crystal	symmetry	case	theory	volume [Å³/atom]
Si3 Sn1	#115	+3% biaxial strain in the (001) plane	r2SCAN	24.2